DFT results

Formula  Space group  Method  Result
In5Au3Ca2  Cmc21, No. 36  DFT-r2SCAN  number of electrons in occupied 5d states per Au atom 9.6; Au 5d-band center vs. EF (occupied states) -5.05 eV; number of electrons in occupied 5s states per In atom 1.3; In 5s-band center vs. EF (occupied states) -5.52 eV; number of electrons in occupied 5p states per In atom 2.4; In 5p-band center vs. EF (occupied states) -3.01 eV
In3Zn5La2  Ibam, No. 72  DFT-r2SCAN  imaginary part of the interband dielectric function at 3 eV 15; imaginary part of the interband dielectric function at 5 eV 6.7